Calculated properties

crystal  space group  case  theory  N_v*K* for holes (p = 10²⁰ cm⁻³, T = 300 K)  maximum p-type power factor at room temperature (τ = 10 fs) [μW/(cm K²)]  best-axis power factor S²σ at optimal hole doping at room temperature for a relaxation time of 10 fs [μW/(cm K²)]  p-type PF_best/PF_worst at room temperature and the optimal doping for the best axis
sulvanite Cu3VS4  P-43m  temperature: 300, doping: 20  r²SCAN  4.0  16.8  16.8  1.0